Simulation summary

Al3Sc(111) slab with Al/Sc termination and a CHC adsorbate layer, 1.16 nm² surface supercell | rev-vdW-DF2 (remark: the surface itself rearranges; lies above a mixture of thinner and denser layers in rev-vdW-DF2) | work function Φ at 5.2 nm⁻² 3.98 eV | work function Φ at 8.6 nm⁻² 4.10 eV
the reaction AlH2I* → AlHI* + H* on Al-terminated γ-TiAl(110) | harmonic transition-state theory on r2SCAN+rVV10//rev-vdW-DF2 (remark: the same calculation in rev-vdW-DF2 missed its lab check on barriers; a bond is so stretched that an adsorbate may be little more than its pieces; the slab's lower magnetic state isn't used) | log₁₀ of the forward rate constant kf (s⁻¹) at 200 °C 11.6 | log₁₀ of the forward rate constant kf (s⁻¹) at 300 °C 11.8 | log₁₀ of the forward rate constant kf (s⁻¹) at 400 °C 12.0
the gas-phase dissociative electron attachment e⁻ + Mo(CO)(PMe3) → Mo(PMe3)⁻ + CO | PBE0-D3(BJ)//ωB97X-D3(BJ) (remark: not checked against measurements) | thermochemical threshold Eth(0 K) 1.72 eV
bare Ta(110), HfCl4 adsorbed, 1.23 nm² cell | transition-state theory on rev-vdW-DF2//r2SCAN+rVV10 (remark: this method missed its lab check on desorption) | activation energy for molecular desorption from the Arrhenius equation at 250 °C 2.64 eV | 150 °C rate constant for desorption as the intact molecule, as log10(k/s⁻¹) -14.0 | 250 °C rate constant for desorption as the intact molecule, as log10(k/s⁻¹) -8.0 | 350 °C rate constant for desorption as the intact molecule, as log10(k/s⁻¹) -3.9 | 450 °C rate constant for desorption as the intact molecule, as log10(k/s⁻¹) -1.0